Calculated properties

[ωB97M-V//r2SCAN+rVV10] NEt3 adsorbed on α-cristobalite SiO2(101) with 2.4 OSiMe3 and 2.4 OH per nm², molecularly adsorbed at 0.61 per nm² (remark: not checked against measurements; distant slab atoms move, so it may depend on the cell's size; one of several forms of this termination): binding energy to the surface (negative if bound) = -0.71 eV
[r2SCAN+rVV10//rev-vdW-DF2] CO on Si-terminated MnP-type RhSi(011), axes b < a < c (remark: the same calculation in rev-vdW-DF2 missed its lab check): ΔE_ads (negative for stable adsorption) = -1.32 eV, E_f [CH4(g)/H2O(g)/H2(g) reference] = 1.75 eV
[rev-vdW-DF2//r2SCAN+rVV10] BuNH2 adsorbed on Si0.5Ge0.5(100)-(2×1), with one H on each dimer atom, molecularly adsorbed at 0.82 per nm² (remark: not checked against measurements; one random arrangement of the alloy): binding energy to the surface (negative if bound) = -0.39 eV
[RPBE-D3//r2SCAN+rVV10] SiHMe3 adsorbed on fluorinated monoclinic HfO2(001), with 7.6 bridging F per nm², coverage 0.95 per nm², intact (remark: not checked against measurements; one of several forms of this termination; the surface is metastable, as it has a lower form): binding energy to the surface (negative if bound) = -0.76 eV
[rev-vdW-DF2//r2SCAN+rVV10] hydroxylated α-Al2O3(0001) (15.3 bridging OH per nm²) with adsorbed COS, molecularly adsorbed at 0.73 per nm² (remark: not checked against measurements): binding energy to the surface (negative if bound) = -0.30 eV
[rev-vdW-DF2] Al(CH3)3_ads on ruthenium (0001) (remark: this method missed its lab check; some starts fell apart, so it may be short-lived): ΔE_ads (negative for stable adsorption) = -1.86 eV, formation energy with Al(s), CH4(g) and H2(g) as reference states = 0.15 eV
[RPBE//rev-vdW-DF2] [CH3][N]1[SiH]2[N]([CH3])[C]12[CH3] adsorbed on Ir(111) (remark: the same calculation in rev-vdW-DF2 missed its lab check; a pose with a barely broken bond is lower; some starts fell apart, so it may be short-lived): ΔE_ads (negative for stable adsorption) = -2.00 eV, energy of formation from CH4(g), NH3(g), SiH4(g) and H2(g) = 4.29 eV
[RPBE//rev-vdW-DF2] SiF2 on the silicon-terminated (021) surface of C49-phase TiSi2 (lattice parameters a < c < b) (remark: the same calculation in rev-vdW-DF2 missed its lab check): ΔE_ads (negative for stable adsorption) = -1.52 eV, E_f [HF(g)/SiH4(g)/H2(g) reference] = -2.41 eV
[r2SCAN+rVV10] AlHMe2 adsorbed on bare Ge(100), with buckled dimers (p(2×2)), coverage 0.78 per nm², intact (remark: this method missed its lab check; counts from the monomer, though the vapour can be largely dimers; at best metastable, as a reacted form is lower in r2SCAN+rVV10): binding energy to the surface (negative if bound) = -1.04 eV
[optB88-vdW//rev-vdW-DF2] SiH4 on Br/Mo(110) at an Br precoverage of 3.6 atoms/nm², supercell area of 1.12 nm² (remark: the same calculation in rev-vdW-DF2 missed its lab check on clean surfaces; an adsorbed state may be short-lived; it may split as it lands): ΔE_ads (negative for stable adsorption) = -1.99 eV, adsorption energy penalty vs. the clean surface (positive = weaker binding) = 0.27 eV
[r2SCAN+rVV10] H2S adsorbed on Cu(100), with half a layer of Cl in fourfold hollows (c(2×2)), coverage 0.99 per nm², intact (remark: not checked against measurements): binding energy to the surface (negative if bound) = -0.17 eV
[r2SCAN+rVV10//rev-vdW-DF2] CH2CCHC(CH2)OH* on Si-terminated PtSi(011) (setting with b < a < c) (remark: the same calculation in rev-vdW-DF2 missed its lab check): ΔE_ads (negative for stable adsorption) = -3.46 eV, E_f [CH4(g)/H2O(g)/H2(g) reference] = 5.16 eV
[HSE06-D3//r2SCAN+rVV10] acetone adsorbed on hydroxylated anatase TiO2(001), with 4.7 terminal OH per nm², molecularly adsorbed at 0.78 per nm² (remark: not checked against measurements; the real surface's reconstruction is left out; at best metastable, as a reacted form is lower in r2SCAN+rVV10): binding energy to the surface (negative if bound) = -0.76 eV
[vdW-DF2] SiH4 adsorbed on bare IrO2(110), coverage 0.83 per nm², intact (remark: the same calculation in r2SCAN+rVV10 missed its lab check; the thin slab distorts; at best metastable, as a reacted form is lower in r2SCAN+rVV10): binding energy to the surface (negative if bound) = -1.00 eV
[CCSD(T)-corrected RPA+rSE//r2SCAN+rVV10] SiMe3(OMe) adsorbed on β-Si3N4(0001) with 6.0 F and 6.0 NH per nm², coverage 0.67 per nm², intact (remark: not checked against measurements): binding energy to the surface (negative if bound) = -0.42 eV
[rev-vdW-DF2//r2SCAN+rVV10] pyrrole adsorbed on bare monoclinic WO3(001), molecularly adsorbed at 0.92 per nm²: binding energy to the surface (negative if bound) = -0.75 eV
[r2SCAN+rVV10] ZrCl4 adsorbed on Si(100)-(2×1), with one OH and one H on each dimer, and every OH on the same side of the row, coverage 0.85 per nm², intact (remark: not checked against measurements): binding energy to the surface (negative if bound) = -1.25 eV
[ωB97M-V//r2SCAN+rVV10] EtSH adsorbed on a free monolayer of MoS2, molecularly adsorbed at 0.72 per nm² (remark: not checked against measurements): binding energy to the surface (negative if bound) = -0.39 eV
[HSE06-D3//r2SCAN+rVV10] (3-aminopropyl)triethoxysilane adsorbed on bare α-MoO3(010), molecularly adsorbed at 0.77 per nm² (remark: not checked against measurements): binding energy to the surface (negative if bound) = -0.78 eV
[ωB97M-V//r2SCAN+rVV10] HF on H-terminated 4H-SiC(0001), all top-layer Si dangling bonds capped by H, molecularly adsorbed at 1.02 per nm² (remark: not checked against measurements): binding energy to the surface (negative if bound) = -0.09 eV
[rev-vdW-DF2] NiCp2 adsorbed on Si-terminated NiSi2(111) (remark: this method missed its lab check): ΔE_ads (negative for stable adsorption) = -1.22 eV, formation energy with Ni(s), CH4(g) and H2(g) as reference states = 11.69 eV
[r2SCAN+rVV10] HfCp(NMe2)3 adsorbed on W(110), with half a layer of O in threefold hollows (2×1), coverage 0.88 per nm², intact (remark: not checked against measurements; at best metastable, as a reacted form is lower in r2SCAN+rVV10): binding energy to the surface (negative if bound) = -1.72 eV
[r2SCAN+rVV10//rev-vdW-DF2] ScCl3(ads) on Al3Sc(111) with Al/Sc termination (remark: the same calculation in rev-vdW-DF2 missed its lab check): ΔE_ads (negative for stable adsorption) = -3.12 eV, formation energy with Sc(s), HCl(g) and H2(g) as reference states = -7.66 eV
[rev-vdW-DF2] θ-TaN(0001) with a full layer of NH in the next N sites and adsorbed CH4, molecularly adsorbed at 1.12 per nm² (remark: not checked against measurements; an idealized termination): binding energy to the surface (negative if bound) = -0.13 eV